DFT results

SrYCuSe3 (space group Pnma) by r²SCAN shifted to the HSE06 gap => computed absorption onset relative to the band gap 0.66 eV, direct absorption onset at α = 10 μm⁻¹ 3.54 eV, optical absorption coefficient for vertical transitions at a wavelength of 589 nm 0.0083 per μm, theoretical maximum power conversion efficiency of a 0.5 μm thick solar cell from direct absorption 9.7 %
Mg2Ag3Ga (space group Cmmm) by DFT-r2SCAN => principal component of the electric field gradient at the magnesium site -0.28 ×10²¹ V/m², asymmetry parameter of the electric field gradient at Mg 0.32, magnitude of C_Q(Mg) 1.36 MHz, frequency of the uppermost Mg NQR line 0.401 MHz, principal component of the electric field gradient at the gallium site 4.02 ×10²¹ V/m², asymmetry parameter of the electric field gradient at Ga 0.14